Simulation summary

crystal; symmetry; case; method; remark; result
wurtzite AlN; P63mc; Li on Al's site next to Mg on Al's site, charge -1, spin 1, about Cs symmetry; HSE; -; "spin population summed over all Al atoms 0.00 electrons; spin population summed over all Li atoms 0.07 electrons; spin population summed over all Mg atoms 0.00 electrons; spin population summed over all N atoms 1.92 electrons"
unmodified RuAl (110) surface; -; ordered monolayer of the alcohol C12H26O (R-OH → RO* + ½ H2, R = dodecyl); rev-vdW-DF2; "this kind of calculation missed its lab check; r2SCAN+rVV10's magnetism here may be an artefact"; packing density with the lowest energy per molecule among 3.19, 3.99 and 5.32 3.99 molecules/nm²
reaction Hf(CpH)(NH2)Cl* → Hf(NH2)Cl* + CpH* on Hf/N-terminated HfN(100); -; -; rev-vdW-DF2; the barrier may be too low, as DFT didn't follow the whole path; "Hf-C separation at the saddle point for the dissociating bond 3.38 Å; absolute value of the transition-state imaginary frequency, frozen slab 60 cm-1; total net Bader charge of the adsorbed species in the TS geometry -0.74 e; ZPE difference between transition state and initial state -0.06 eV"
baddeleyite-type HfO2; -; Ca(Hf)–S(O) complex, charge -1, spin 1/2, on the O site with 3 Hf at a mean 2.08 Å, about C1 symmetry, nucleus: Hf with 7 O at 2.05 to 2.25 Å and 1 S at 2.75 Å, 2.75 Å from the atom with the most spin; r2SCAN on HSE06 geometries; this charge is never the stable one; atomic spin population (Voronoi partitioning) -0.006 electrons